Simulation summary

DFT-LDA gives the (100) surface of InAlTe3 (P21/c) (12.4 Å film) (remark: doubtful: it includes the strain energy of another functional's geometry) a surface energy γ of 0.22 J/m².
DFT (PBEsol) predicts that Ag₅Ba₂BiS₆ (#12) has a theoretical widest band gap in the vicinity of the Fermi level of 1.094 eV and a theoretical electronic gap between occupied and empty levels of 1.094 eV.
r²SCAN+D3(BJ) predicts that Al₃Cu₈(100) (#12) (4.0 Å film) has an electron work function of 4.48 eV.
PET-MAD-S 1.6 (machine-learned potential) predicts that AgFrS (#63) has a Hill shear modulus of 5.83 GPa, a Hill Young's modulus E_H of 15.10 GPa, a Poisson's ratio (Hill) of 0.294, a polycrystalline longitudinal elastic wave velocity v_l of 1.903 km/s, a v_t (polycrystal) of 1.027 km/s and a Debye temperature (elastic) of 103.1 K.
r2SCAN meta-GGA predicts that the point defect Ga_Pd (site 2 of 2) in Ba₂CaO₆Pd₃ (#69) (1 in 6) has a total spin moment per cell of 1 Bohr magnetons and a maximum local spin moment of 0.651 Bohr magnetons.
r2SCAN meta-GGA predicts that Mo₅Ti₃(010) (#12) (4.5 Å film) has a mean distance to the closest neighbouring atom of 2.583 Å, a height difference between the highest and lowest nuclei in the film of 2.284 Å and a separation of the closest pair of atoms of 2.519 Å.
BEEF-vdW gives BiSc₂Te (#166) a formation enthalpy of -0.84 eV/atom.
DFT (PBEsol) gives the point defect Ir_Si in Ba₃O₅Si (#140) (1 in 4) a total spin moment per cell of 1 Bohr magnetons and a maximum local spin moment of 0.369 Bohr magnetons.
DFT-LDA predicts that P₄V(001) (#12) (4.9 Å film) has a near-Fermi-level density of states (DOS, window half-width ≈ 0.2 eV) of 0.835 states/eV per atom.
PET-OMat-S+D3(BJ) (machine-learned potential) predicts that Bi₃S₂Sb₃Te₇ (#1) (remark: doubtful) has a bulk elastic modulus of 37 GPa.
HSE06 hybrid DFT gives the point defect Zr_Sc (14-fold site) in Ru₄Sc₃V (#123) (1 in 12) a substitution energy of -0.39 eV.
r²SCAN+D3(BJ) gives an ultrathin sheet of PdS₆Ti₂ (#2) (1 layer) a formation enthalpy of -0.99 eV/atom.
B1WC gives AlGa₄InO₁₂Sc₂ (#5) (remark: doubtful: it includes the strain energy of another functional's geometry) a ΔE_mix vs. C2/c ScGa₂AlO₆ and C2/c ScGa₂InO₆ of 16.48 meV/atom.
DFT-LDA predicts that Co₂CuRu₃ (#38) has a theoretical band gap of 0.00 eV.
HSE06 hybrid DFT gives MgPb₄S₄Se(100) (#12) (11.8 Å film) an ionization potential (IP) of 4.71 eV.
r2SCAN meta-GGA predicts that BaGa₂Pt₂Sr(112̄0) (#164) (8.7 Å film) has a mean distance to the closest neighbouring atom of 2.717 Å, a height difference between the highest and lowest nuclei in the film of 6.809 Å and a separation of the closest pair of atoms of 2.410 Å.